Calculated properties

Calculations on the dissociation step *CNH → *NH + *C on the (110) facet of Mo with optB88-vdW//rev-vdW-DF2 (remark: the same calculation in rev-vdW-DF2 missed its lab check) yield an Ea from the adsorbed reactant of 0.95 eV. With RPBE//rev-vdW-DF2, we obtain for the reaction RuCp(CO)* → Ru(CO)* + (Cp)* on Ru(0001) (remark: close to its periodic image, so may depend on the cell's size; DFT didn't follow the whole path) an Ea from the adsorbed reactant of 1.39 eV.